* Ru2Ir2Co [R3m]: DFT-PBEsol transverse speed of sound in a polycrystal 3.590 km/s, elastic Debye temperature 502.0 K
* Hg4S2SeTe [I-42m], neutral sulfur vacancy defect, periodic cell with 32 atoms: DFT-PBEsol mean outward shift of the defect site's first shell of neighbours 0.007 Å, largest shift of a host atom 0.990 Å
* Ba3MnN3 [P63/m]: DFT-r2SCAN (remark: doubtful) magnetic moment 0.28 μB/atom
* RhCoZnSn [F-43m]: DFT-PBEsol magnetic moment 0.06 μB/atom
* CdAlSbSe [R3m], (11-20) surface, 19.5 Å film: PET-OMAD-S (machine-learned potential) surface energy 0.44 J/m2
* (110)-oriented Sc2CoGa surface [Fm-3m], 6.8 Å thick film: PBEsol+SOC (remark: not the ground state) work function 3.80 eV
* Ba3CaRu2O8Cl [Cm], middle impurity pair: DFT-HSE06 (remark: doubtful: it includes the strain energy of another functional's geometry) interaction energy of the pair (negative for attraction) -5.698 eV
* W3MoS2Se6 [P-6m2], neutral sulfur self-interstitial, relative to the pure elements, supercell of 36 atoms: r2SCAN+rVV10 formation energy 1.33 eV
* (001)-oriented CoAgCu surface [C2/m], 13.5 Å thick film: EAM (force field) surface energy 1.12 J/m2
* Cu2ZnSnO4 [C2/m]: DFT-r2SCAN lattice constant a 11.71 Å, lattice constant b 3.158 Å, lattice constant c 5.458 Å
* Ta4Fe15NiRh4 [R3m]: PBEsol+DMFT largest lasting moment of a d shell in the paramagnet 1.221 μB, largest instantaneous moment of a d shell 2.088 μB
* LaSc5Rh4 [P4/mmm]: DFT-PBEsol (remark: doubtful) density of states within about 0.2 eV of the Fermi level 0.618 states/eV per atom
* WMo4S4Se6, bromine-for-selenium substitution (site 1 of 6) in a sheet, 1/12 substitution: DFT (LDA) theoretical widest gap near the Fermi level 1.420 eV, theoretical gap between filled and empty levels 0.000 eV
* Rb4AlIn2GaAs4O2 [P1]: SOGGA (remark: doubtful: it includes the strain energy of another functional's geometry) energy of mixing from Rb2InGaAs2O and Rb2AlInAs2O in the Cm structure 0.659 meV/atom
* Ge7S2Se3Te2 [Cm], bismuth-for-tellurium substitution (site 2 of 2), 1/6 substitution: DFT-HSE06 substitution energy 1.03 eV
* Mg3Y4Co2 [P2/m]: DFT-r2SCAN mean distance from Y to its 2 nearest neighbours 2.759 Å
* CsRbNiCl5 [Imm2]: PBEsol+DMFT largest lasting moment of a d shell in the paramagnet 1.031 μB, largest instantaneous moment of a d shell 1.385 μB
* Fe2Ge3 [P-4c2], neutral germanium vacancy defect (5-fold site), supercell of 40 atoms, under germanium-rich conditions: DFT-r2SCAN (remark: doubtful: the cells may be in different spin or electronic states, so their differences needn't come from the stated change) formation energy 0.13 eV
* ZrSn2Se6 [P-31m], nanosheet, thickness 1 layer: DFT-r2SCAN theoretical smallest direct gap 0.929 eV
* MoRh2 [Cmcm], neutral molybdenum vacancy defect, supercell of 36 atoms, under rhodium-rich conditions: DFT-HSE06 (remark: doubtful: it includes the strain energy of another functional's geometry) formation energy 3.07 eV
* Al2Se3 [P3m1], nanosheet, thickness 1 layer: DFT (LDA) (remark: doubtful) ionization potential 6.63 eV
* ordered ScTe0.5Se0.5 [P-6m2]: HSE12 density of states within about 0.4 eV of the Fermi level 0.424 states/eV per atom
* Au3AgCu2 [P4/mmm]: DFT-HSE06 density of states within about 0.2 eV of the Fermi level 0.233 states/eV per atom
* (110)-oriented Cs2PdS2 surface [Cmc21], 10.6 Å thick film: r2SCAN+SOC (remark: doubtful: it includes the strain energy of another functional's geometry) surface energy 0.56 J/m2
* Ti2TaP [Cmcm]: DFT-PBEsol bulk modulus 186 GPa
* CaGa4O7 [C2/c], beryllium-for-gallium substitution (site 2 of 2), 1/8 substitution: MACE-MPA-0 (machine-learned potential) substitution energy 0.09 eV
* AgAlSeS [I212121]: GAM electron effective mass 0.20 m_e
* CdHg2Zn3S6 [P3m1], indium-for-zinc substitution (site 1 of 3), 1/12 substitution: SevenNet-0 (machine-learned potential) substitution energy 0.26 eV
* NbTe2Se [Pm]: TM density of states within about 0.4 eV of the Fermi level 0.481 states/eV per atom
* (010)-oriented Zr2CrN3 surface [Immm], 6.7 Å thick film: DFT-r2SCAN magnetic moment 0.51 μB/atom
* Mg6Y2Zr [P6/mmm]: PET-OMat-S (machine-learned potential) lowest optical phonon at the zone centre (negative if imaginary) 72.58 cm⁻¹
* (100)-oriented AuAg4In surface [C2/m], 8.7 Å thick film: DFT-HSE06 density of states within about 0.2 eV of the Fermi level 0.250 states/eV per atom